DFT results

* tetragonal Ag4MgBa2Ge3 (space group P-4m2, tetragonal): DFT-r2SCAN permittivity at 633 nm (ε1) -4.7, permittivity at 633 nm (ε2) 13
* monoclinic ZnPdCa3 (space group P21/m, monoclinic): DFT-r2SCAN permittivity at 633 nm (ε1) -8.8, permittivity at 633 nm (ε2) 8.2
* Pd6AlSe2 (space group I4mm): DFT-r2SCAN permittivity at 633 nm (ε1) -9.7, permittivity at 633 nm (ε2) 24
* A15 Ta: DFT-r2SCAN permittivity at 633 nm (ε1) -4.9, permittivity at 633 nm (ε2) 23
* tetragonal RuNi4Sc5 (space group P4/mmm, tetragonal): DFT-r2SCAN permittivity at 633 nm (ε1) -1.2, permittivity at 633 nm (ε2) 8.3
* hexagonal Al3PdZr3Ge2 (space group P-62m, hexagonal): DFT-r2SCAN permittivity at 633 nm (ε1) 4.6, permittivity at 633 nm (ε2) 26
* monoclinic Cr3Ta2B4 (space group P21/c, monoclinic): DFT-r2SCAN permittivity at 633 nm (ε1) 1.2, permittivity at 633 nm (ε2) 20
* tetragonal Pd4ScSr2Sb3 (space group P-4m2, tetragonal): DFT-r2SCAN permittivity at 633 nm (ε1) 0.18, permittivity at 633 nm (ε2) 10
* tetragonal RuNiTa2 (space group I4/mmm, tetragonal): DFT-r2SCAN permittivity at 633 nm (ε1) 0.67, permittivity at 633 nm (ε2) 30
* tetragonal Au3PdSr2Ge4 (space group P-4m2, tetragonal): DFT-r2SCAN permittivity at 633 nm (ε1) -7.9, permittivity at 633 nm (ε2) 11
* orthorhombic Bi2InBa2 (space group Cmc21, orthorhombic): r2SCAN+rVV10 permittivity at 633 nm (ε1) 12, permittivity at 633 nm (ε2) 10
* hexagonal Al5Rh2 (space group P63/mmc, hexagonal): DFT-r2SCAN permittivity at 633 nm (ε1) 7.4, permittivity at 633 nm (ε2) 22